{"formula": "LaMg8Ir4", "sg": "I4/mmm", "xc": "r²SCAN", "absorption of a small sphere in water (400 to 700 nm) [μm²/μm³]": 21, "absorption of a small sphere in water (700 to 1350 nm) [μm²/μm³]": 7.1}
{"formula": "Ca3Pd4In4", "sg": "Immm", "xc": "r²SCAN", "absorption of a small sphere in water (400 to 700 nm) [μm²/μm³]": 26, "absorption of a small sphere in water (700 to 1350 nm) [μm²/μm³]": 4.7}
{"formula": "ordered LaZr0.5Ti0.5Ir", "sg": "Ibam", "xc": "r²SCAN", "absorption of a small sphere in water (400 to 700 nm) [μm²/μm³]": 14, "absorption of a small sphere in water (700 to 1350 nm) [μm²/μm³]": 6.2}
{"formula": "Cs3NaPb2F9", "sg": "P-3m1", "xc": "r²SCAN", "absorption of a small sphere in water (400 to 700 nm) [μm²/μm³]": 2.6, "absorption of a small sphere in water (700 to 1350 nm) [μm²/μm³]": 5.5}
{"formula": "ScHf4Fe5", "sg": "P4/mmm", "xc": "r²SCAN", "absorption of a small sphere in water (400 to 700 nm) [μm²/μm³]": 9.5, "absorption of a small sphere in water (700 to 1350 nm) [μm²/μm³]": 3.4}
{"formula": "CaPt4Si2", "sg": "P42/mnm", "xc": "r²SCAN", "absorption of a small sphere in water (400 to 700 nm) [μm²/μm³]": 17, "absorption of a small sphere in water (700 to 1350 nm) [μm²/μm³]": 5.9}
{"formula": "CaPd2In2", "sg": "P4/nmm", "xc": "r²SCAN", "absorption of a small sphere in water (400 to 700 nm) [μm²/μm³]": 37, "absorption of a small sphere in water (700 to 1350 nm) [μm²/μm³]": 3.7}
{"formula": "La4Rh2Ag5", "sg": "P2/m", "xc": "r²SCAN", "absorption of a small sphere in water (400 to 700 nm) [μm²/μm³]": 21, "absorption of a small sphere in water (700 to 1350 nm) [μm²/μm³]": 5.9}